Calculated properties

α-quartz SiO<sub>2</sub>(10-10) terminated by vicinal silanols at 7.6 per nm², reaction O-H* + WF6 → O-WF5* + HF (first ligand exchange), surface supercell of 1.31 nm²
functional: r²SCAN+rVV10
length of the new W-O bond in the product: 1.84 Å